DFT results

formula; symmetry; method; remark; result
trigonal Cr1 Li1 O6 Te2; P3, #143; r²SCAN+U; -; "highest magnetic moment on any atom 2.42 μ_B; saturation magnetization 0.00 T; energy by which FM order is favored over the best competing order -3 meV per magnetic atom"
monoclinic Mn9 O28 Sm7; Pm, #6; r²SCAN+U; 4f moments left out; "highest magnetic moment on any atom 3.31 μ_B; saturation magnetization 0.65 T; energy by which FM order is favored over the best competing order 3 meV per magnetic atom"
cubic Mo1 Ti2 Zr1; Fm-3m, #225; DFT-r2SCAN; -; "highest magnetic moment on any atom 0.82 μ_B; saturation magnetization 0.42 T; unsigned degree of spin polarisation at EF 25 %"
cubic Co1 Fe1 Ga1 Ni1; F-43m, #216; DFT-r2SCAN; -; "highest magnetic moment on any atom 3.14 μ_B; saturation magnetization 1.34 T; unsigned degree of spin polarisation at EF 37 %; energy by which FM order is favored over the best competing order 95 meV per magnetic atom"